DFT results

1. AsSeCl (space group P21/m): TASK electron effective mass 0.62 m0
2. chalcopyrite AgFeSe2 (space group I-42d): AM05 magnetization M 0.00 μ_B/atom